We ran r2SCAN on SrLaGe4 in P6/mmm (1 + 1 superlattice) and found that its density of states N(E) averaged over approximately E_F ± 0.4 eV is 0.463 states/eV per atom.
When Al1 As1 S2 Se2 in P-4 is calculated with PBE+D3(BJ), the atomic volume is 25.9 Å3/atom.
When an atomically thin sheet of hafnium ditelluride is calculated with PBEsol, the calculated E_gap is 0.00 eV.
We ran PET-OMat-S (machine-learned potential) on Br1 P1 Ti2 in P-6m2 and found that its enthalpy of formation is -0.88 eV/atom.
When F1 Si2 Y3 in P-4m2 is calculated with PET-MAD-S 1.6 (machine-learned potential), the atomic volume is 23.6 Å3/atom.
When AuAgSn2 intermetallic in Pmma is calculated with PBE+D3(BJ) (remark: doubtful: it includes the strain energy of another functional's geometry), the enthalpy of formation is -0.05 eV/atom.
As measured, LaCl3 (P63/m) has a formation enthalpy of -1081.6 kJ/mol (solution calorimetry). We ran PBEsol on hexagonal lanthanum chloride and found that its enthalpy of formation is -2.50 eV/atom.
We ran LDA on Hg2 S1 Te2 Zn1 in P3m1 and found that its atomic volume is 28.4 Å3/atom.
When an atomically thin sheet of niobium disulfide is calculated with rev-vdW-DF2, the density of states N(E) averaged over approximately E_F ± 0.2 eV is 0.923 states/eV per atom.
We ran EAM (force field) on PdPtAu2 in P-6m2 (3 + 3 superlattice) and found that its atomic volume is 16.0 Å3/atom.
We ran PBE on lithium bismuth sulfide (LiBiS2) in P4/mmm and found that its atomic volume is 21.9 Å3/atom.
We ran LDA on ordered Sn0.5Ge0.5S0.5Te0.5 in Pmc2_1 (remark: doubtful: it includes the strain energy of another functional's geometry) and found that its enthalpy of formation is -0.21 eV/atom.
When TiCrCo2Sb2 in R3m is calculated with PBE (remark: doubtful), the density of states N(E) averaged over approximately E_F ± 0.4 eV is 0.520 states/eV per atom, the spin polarization ratio near the Fermi energy is 84.18 % and the largest atomic spin magnetic moment is 3.152 μB.
We ran PBE+D3(BJ) on an atomically thin sheet of Pt1 Se1 Te1 (180°-twisted bilayer, Te-on-Se stacking) (remark: doubtful) and found that its ionisation energy is 5.48 eV.
When NiVPt intermetallic in P4/nmm (1/1 superlattice) is calculated with MACE-MPA-0 (machine-learned potential), the isotropic shear modulus μ (Hill approximation) is 20.93 GPa, the E_Hill is 60.02 GPa, the ν_H is 0.434, the isotropic aggregate V_P is 4.004 km s⁻¹, the transverse acoustic velocity v_T in polycrystalline form is 1.370 km s⁻¹ and the Debye temperature Θ_D from the average sound velocity is 187.5 K.
When a sheet of BiSbSe2Te (two layers, parallel, Se over Bi) is calculated with r2SCAN+D3(BJ) (remark: doubtful), the CBM depth below vacuum is 4.66 eV.